DFT results

formula; space group; system; theory; phonon thermal conductivity in the a direction inside one 100 nm grain [W/mK]; b-axis lattice thermal conductivity of a single 100 nm grain [W/mK]; κ_L along c in a single 100 nm grain [W/mK]
BeZnTe2; I-42d, #122; at 600 K; r²SCAN+rVV10; 4.0; 4.0; 3.4
SnMgTeO6; P321, #150; at 600 K; r2SCAN; 3.0; 3.0; 2.9
FeBAs2O6; C2/c, #15; at 300 K; r²SCAN+U+rVV10; 1.4; 2.0; 5.0
TaFeMg2O6; R3, #146; at 300 K; r²SCAN+U; 4.4; 4.4; 4.2
Ba2Mg(BO3)2; R-3m; at 600 K; r2SCAN; 1.9; 1.9; 1.0
AcOBr; P4/nmm, #129; at 600 K; r2SCAN; 2.7; 2.7; 0.64
BeLiSb; P63mc, #186; at 600 K; r2SCAN; 3.0; 3.0; 3.2
CrAlMgS4; Imma, #74; at 300 K; r2SCAN; 6.9; 8.2; 7.0